Simulation summary

A C atom (in C5H8O2; bonded to H and 2 C, and to C of the surface) of reacted acetylacetone (enol) (turned into C6H11O2 (with CH3 from the slab, on Si)) on a-SiO₂ with CH₃ bonded to surface Si at 4.1 groups/nm² (coverage 0.69 per nm²) was studied in r2SCAN ΔSCF on r2SCAN+rVV10 geometries (remark: not checked against measurements; one small patch, and a learned potential made the glass; other products may be lower), where its core-level C 1s binding-energy shift (relative to C bonded to H and 2 C in gaseous Hacac) equals -0.57 eV, its initial-state part of the C 1s shift (relative to C bonded to H and 2 C in gaseous Hacac) equals 0.10 eV and its final-state (screening) part of the C 1s shift (relative to C bonded to H and 2 C in gaseous Hacac) equals -0.67 eV.